First-principles data

Compound  Symmetry  Method  Result
FeRuO4  P21212  DFT-r2SCAN  bulk modulus 203 GPa
BaSr3Ag4Bi4  P-3m1  r2SCAN+rVV10  net magnetic moment 0.0 μB/atom
tetragonal Co4Ni4Zn  I4/mmm  DFT-r2SCAN  largest atomic moment 1.96 μB; magnetisation 1.16 T; size of the spin polarisation at Fermi level 62 %; lead of parallel spins over the best other order 23 meV per magnetic atom
cubic ScTi3Mn4  Im-3m  DFT-r2SCAN  density 5.30 g/cm³; energy above competing phases 70 meV/atom; cohesive energy 3.92 eV/atom; states at Fermi level 1.57 per eV per atom